{"formula": "gaseous Co(SiCl3)", "case": "name: (trichlorosilyl)cobalt", "xc": "r²SCAN-D4//ωB97X-D3(BJ)", "remark": "not checked against measurements; a ground state's spin is unsure", "adiabatic IE with rearrangement upon ionization [eV]": 7.85, "adiabatic electron affinity Eea [eV]": 1.74, "vertical electron detachment energy of the anion [eV]": 1.99}
{"formula": "gas-phase DEA reaction FeO2 + e⁻ → FeO + O⁻", "xc": "B2GP-PLYP-D3(BJ)//ωB97X-D3(BJ)", "remark": "not checked against measurements; a ground state's spin is unsure", "thermochemical threshold at 0 K [eV]": 2.89}
{"formula": "aqueous-phase ligand exchange [Fe(NO3)(H2O)5]²⁺ + NO3⁻ → [Fe(NO3)2(H2O)4]⁺ + H2O", "case": "ligand, in any protonation state: nitrate", "xc": "PBE0-D3(BJ)/SMD//B3LYP-D4 with no outer waters", "remark": "the same calculation in ωB97M-V/SMD missed its lab check; the method's mean absolute error on like measurements is 8.8 log units", "log₁₀ K_bind (25 °C)": 2.7}
{"formula": "reaction Mo(N(CH3)2)N* → MoN* + N(CH3)2* on Mo/N-terminated β-Mo2N(001)", "xc": "harmonic transition-state theory on optB88-vdW//rev-vdW-DF2", "remark": "the same calculation in rev-vdW-DF2 missed its lab check on barriers", "base-10 logarithm of the forward reaction rate constant in s⁻¹ at 200 °C": 0.6, "base-10 logarithm of the forward reaction rate constant in s⁻¹ at 300 °C": 2.8, "base-10 logarithm of the forward reaction rate constant in s⁻¹ at 400 °C": 4.3, "log10 of the site-normalized backward rate constant in s⁻¹ at unit coverages, 300 °C": 9.4}
{"formula": "SiMe3F adsorbed on Si(100)-(2×1), with one H on each dimer atom", "case": "coverage 0.85 per nm², intact", "xc": "ωB97M-V//r²SCAN+rVV10", "remark": "not checked against measurements", "adsorption energy, defined as E(adsorbate/surface) − E(surface) − E(free adsorbate) [eV]": -0.42}
{"formula": "C54-titanium disilicide", "case": "diffusion of titanium-site tin via titanium vacancies, path: the lowest for long-range travel along one line", "xc": "r²SCAN", "remark": "a rival form or path lies close; not checked against measurements", "ΔVm (> 0 if the migration barrier rises under compression) [Å^3]": 9.5, "strain derivative of the migration barrier for biaxial strain in the (001) plane (tensile positive) [meV/%]": -162, "strain derivative of the migration barrier for uniaxial stress along [100] (tensile strain positive) [meV/%]": -77}
{"formula": "β-ZrF4 (100) surface", "case": "reaction Zr(NH2)2* + 2 F* → Zr vacancy + ZrF2(NH2)2(g) at a top Zr atom (originally bonded to 6 F), 1.54 nm² cell", "xc": "ωB97M-V//r²SCAN+rVV10", "remark": "not checked against measurements; a state may be metastable", "E_des of the etch product [eV]": 4.21}
{"formula": "gaseous BiPh⁺", "case": "doublet, cation of: phenylbismuth", "xc": "ωB97X-D3(BJ)", "centre-to-ligand Bi–C distance [Å]": 2.120}